We ran DFT-HSE06 on Hf3O2S2Sc (space group P3m1) and found that its density of electronic states g(E) within roughly 0.2 eV on either side of the Fermi level is 0.442 states/eV per atom.
When HfWZr2C4 (space group Pmmm) is calculated with r2SCAN+SOC, the density of electronic states g(E) within roughly 0.2 eV on either side of the Fermi level is 0.314 states/eV per atom.
When Co2PdSn4 (space group R-3m) (+2.25% biaxial strain in (0001), no Poisson relaxation) is calculated with r2SCAN+SOC, the density of electronic states g(E) within roughly 0.2 eV on either side of the Fermi level is 0.637 states/eV per atom, the strain energy is 14.71 meV/atom and the mean in-plane stress σ∥ (positive = tensile) is 5.279 GPa.
We ran DFT-PBEsol on GaMnRu2 (space group Fm-3m) (keeping the Co2MnGa lattice) and found that its density of electronic states g(E) within roughly 0.2 eV on either side of the Fermi level is 0.234 states/eV per atom, its mean Fermi speed is 4.112 10⁵ m/s, its spin polarization near EF is 54.82 % and its maximum atom-resolved spin moment is 2.200 μB.
We ran DFT-PBEsol on Au2MgTa (space group I4/mmm) and found that its density of electronic states g(E) within roughly 0.2 eV on either side of the Fermi level is 0.547 states/eV per atom, its mean Fermi speed is 4.969 10⁵ m/s, its Hill shear modulus is 41.44 GPa, its Hill Young's modulus EH is 114.3 GPa, its polarization-averaged intraband plasma energy is 4.932 eV and its direction-averaged resistivity scaling figure of merit (ρ0λ) is 11.42 10⁻¹⁶ Ω m².
When RhW4 (space group I4/m) is calculated with optB88-vdW, the density of electronic states g(E) within roughly 0.2 eV on either side of the Fermi level is 1.070 states/eV per atom.
When N3Sc2Zr (space group Immm) is calculated with DFT (LDA), the density of electronic states g(E) within roughly 0.2 eV on either side of the Fermi level is 0.181 states/eV per atom.
We ran DFT-r2SCAN on Mo3Nb2Ti (space group P4/mmm) and found that its density of electronic states g(E) within roughly 0.2 eV on either side of the Fermi level is 1.090 states/eV per atom, its polarization-averaged intraband plasma energy is 7.263 eV, its intraband plasma energy for polarisation parallel to the basal plane is 7.515 eV, its ħω_p,c is 6.730 eV, its direction-averaged resistivity scaling figure of merit (ρ0λ) is 5.736 10⁻¹⁶ Ω m² and its basal-plane ρλ is 5.324 10⁻¹⁶ Ω m².
We ran DFT-r2SCAN on AlTa (space group P-6m2) and found that its density of electronic states g(E) within roughly 0.2 eV on either side of the Fermi level is 0.431 states/eV per atom, its mean Fermi speed is 6.351 10⁵ m/s, its polarization-averaged intraband plasma energy is 5.534 eV, its intraband plasma energy for polarisation parallel to the basal plane is 6.350 eV, its ħω_p,c is 3.348 eV and its direction-averaged resistivity scaling figure of merit (ρ0λ) is 11.46 10⁻¹⁶ Ω m².
We ran DFT (LDA) on Pt2AuCu (space group P4/mmm) (on the lattice of Ni2AuCu) and found that its density of electronic states g(E) within roughly 0.2 eV on either side of the Fermi level is 0.730 states/eV per atom and its mean Fermi speed is 5.054 10⁵ m/s.
We ran DFT-PBEsol on B2 InRh (-3% isotropic strain within the (001) plane) and found that its density of electronic states g(E) within roughly 0.2 eV on either side of the Fermi level is 0.321 states/eV per atom, its mean Fermi speed is 7.016 10⁵ m/s and its mean in-plane stress σ∥ (positive = tensile) is -0.890 GPa.
We ran r2SCAN-L on tungsten monophosphide (WP) (space group P6_3/mmc) (NiAs-type before relaxation) and found that its density of electronic states g(E) within roughly 0.2 eV on either side of the Fermi level is 0.397 states/eV per atom, its mean Fermi speed is 6.523 10⁵ m/s and its structural energy difference relative to the Pnma form is 47.79 meV/atom.
We ran DFT-r2SCAN on SrCaMg4In2Sn2 (space group Amm2) and found that its density of electronic states g(E) within roughly 0.2 eV on either side of the Fermi level is 0.247 states/eV per atom.
We ran DFT-r2SCAN on HfNb8 (space group I4/mmm) and found that its density of electronic states g(E) within roughly 0.2 eV on either side of the Fermi level is 1.417 states/eV per atom.
We ran DFT-HSE06 on GaHfRhRu (space group F-43m) (+3% isotropic strain within the (001) plane) and found that its density of electronic states g(E) within roughly 0.2 eV on either side of the Fermi level is 0.064 states/eV per atom, its strain energy is 32.76 meV/atom and its mean in-plane stress σ∥ (positive = tensile) is 11.26 GPa.
We ran DFT-PBEsol on Al4As3N (space group Amm2) and found that its density of electronic states g(E) within roughly 0.2 eV on either side of the Fermi level is 0.133 states/eV per atom.